DFT results

elementary step *RhCl(CO)2 + *BH2 → *Rh(CO)2 + *BH2Cl on the Rh(100) surface by r2SCAN+rVV10//rev-vdW-DF2 (remark: the same calculation in rev-vdW-DF2 missed its lab check; only an estimate, as no saddle converged; further bonds break past the saddle) -> transition-state energy relative to the separately adsorbed reactants 1.33 eV